First-principles data

With DFT-r2SCAN, we obtain for rhombohedral MgCoSn$_2$O$_6$ (space group #146) an E$_f$ of -1.9 eV/atom. With PET-OMAD-S (machine-learned potential), we obtain for tetragonal Ba$_2$AgIn$_7$ (space group #115) an E$_f$ of -0.4 eV/atom. With RPA@r²SCAN, we obtain for BaTiS3 (space group P4mm) (remark: doubtful: it includes the strain energy of another functional's geometry) an E$_f$ of -1.9 eV/atom. With DFT-HSE06, we obtain for trigonal Hg$_2$Cd$_4$S$_3$Se$_3$ (space group #156) an E$_f$ of -0.6 eV/atom. Calculations on rhombohedral TlRhS$_2$ (space group #160) with PET-OMAD-S (machine-learned potential) yield an E$_f$ of -0.5 eV/atom. Calculations on Pb3Zn4Se7 (space group Cm) with WC (remark: doubtful: it includes the strain energy of another functional's geometry) yield an E$_f$ of -0.4 eV/atom. Calculations on tetragonal MnNiGa$_4$ (space group #123) with DFT-r2SCAN yield an E$_f$ of -0.2 eV/atom. Calculations on cubic CaTiS$_3$ (calcium titanium sulfide) (space group #221) with DFT (LDA) yield an E$_f$ of -1.6 eV/atom.